Computed values

We ran r2SCAN+rVV10 on the reaction O-Y(MeCp)2* + O3 → O-Y(MeCp)(MeCpO3)* (oxidant's insertion; following O-H* + Y(MeCp)3 → O-Y(MeCp)2* + MeCpH; the grafted Y is bonded to one O and one OH of the surface) on α-cristobalite SiO2(101) with single silanols (one OH per surface Si) at 4.9 per nm² (slab model with a 1.63 nm² lateral cell) and found that its TS bond distance C-O, shorter of the two bonds formed in the reaction is 1.81 Å, its distance between C and O at the transition state, the longer of two bonds the reaction forms is 2.69 Å and its lower bound on ν‡ (imaginary mode, absolute value) is 224 cm-1.